Computed values

Compound  Space group  Case  Theory  Result  measured
B2 TiRu  Pm-3m  at 2 GPa  GGA-PBEsol  lattice constant a 3.035 Å; density 8.843 g/cm³; mean distance to the nearest neighbour 2.629 Å; shortest distance from Ru to its first shell of neighbours 2.629 Å; longest distance from Ru to its first shell of neighbours 2.629 Å; change in volume -0.843 %  TiRu (B2, Pm-3m) at ambient pressure: a = 3.067 Å
barium iron cobalt arsenide (BaFeCoAs2)  I-4m2  -  GGA-PBE  lattice constant a 3.921 Å; lattice constant c 12.91 Å; density 6.726 g/cm³; mean distance to the nearest neighbour 2.541 Å; shortest distance from As to its first shell of neighbours 2.324 Å; longest distance from As to its first shell of neighbours 2.324 Å  -
NdCr2SiC  Cmcm  -  GGA-PBE  lattice constant a 3.817 Å; lattice constant b 10.57 Å; lattice constant c 7.314 Å  -
Ga5AlP6  Cm  +1% biaxial strain in the (001) plane  GGA-PBEsol  lattice constant a 6.731 Å; lattice constant b 11.66 Å; lattice constant c 6.645 Å; density 3.798 g/cm³; mean distance to the nearest neighbour 2.358 Å; shortest distance from Ga to its first shell of neighbours 2.357 Å  -
ordered Hg0.25Zn0.75S  Pm  +2% isotropic strain within the (010) plane  r²SCAN  lattice constant a 6.537 Å; lattice constant b 3.810 Å; lattice constant c 6.913 Å; density 5.064 g/cm³; mean distance to the nearest neighbour 2.376 Å; shortest distance from Zn to its first shell of neighbours 2.321 Å  -
Al2CO (aluminum monoxycarbide)  P-6m2  -  LDA  lattice constant a 3.417 Å; lattice constant c 4.025 Å; density 3.344 g/cm³; mean distance to the nearest neighbour 1.973 Å  Al2CO (wurtzite type, P63mc): density 3.09 g/cm³ (X-ray density, x-ray diffraction)
ordered InP0.8As0.2  I-4  -  GGA-PBEsol  lattice constant a 9.357 Å; lattice constant c 5.919 Å; density 4.953 g/cm³; mean distance to the nearest neighbour 2.554 Å  -
Ti2IrNiSi2  Pmn21  -  r²SCAN  lattice constant a 3.735 Å; lattice constant b 6.219 Å; lattice constant c 7.130 Å; density 8.078 g/cm³; mean distance to the nearest neighbour 2.434 Å; shortest distance from Ir to its first shell of neighbours 2.346 Å  -